DFT results

At the DD-r2SCANH level, trigonal Cs2YScSe4 (cesium yttrium scandium selenide) (P-3m1, no. 164) shows a calculated E_gap of 2.92 eV.

At the DFT-r2SCAN level, tetragonal Ag-Au compound Ag5Au2 (I4/mmm, no. 139) ((100)-plane biaxial strain: +2%, cell clamped out of plane) shows a calculated E_gap of 0.00 eV.

According to DFT-r2SCAN, cubic Hf-Fe-Co compound HfFeCo4 (F-43m, no. 216) has a calculated E_gap of 0.00 eV.

According to vdW-DF-C09, trigonal ordered HfS0.2SeTe0.8 (P3m1, no. 156) has a calculated E_gap of 0.00 eV.